Simulation summary

Si (silicon) in No. 227, interstitial fluorine atom at a 30° Shockley partial dislocation, Burgers vector 1/6⟨112⟩, line along ⟨110⟩, glide plane (111), core structure: glide set, with its core atoms paired along the line, one defect per 15.4 Å of line | r2SCAN meta-GGA (remark: this method missed its lab check) | binding energy to the dislocation (positive = attractive) for a mid-gap Fermi level, charge state -1 at the core and +1 in the bulk: 1.01 eV | defect–dislocation binding energy for q = +1, positive for attraction: 0.77 eV | defect–dislocation binding energy for q = -1, positive for attraction: 1.36 eV